ScCr$_{5}$ (space group C2/m, No. 12) / DFT (PBEsol) / density of states within about 0.2 eV of the Fermi level 0.862 states/eV per atom / shear modulus (Hill average) 75.27 GPa / Young's modulus (Hill average) 200.6 GPa / Poisson's ratio (Hill average) 0.332 / longitudinal speed of sound in a polycrystal 6.636 km/s / transverse speed of sound in a polycrystal 3.326 km/s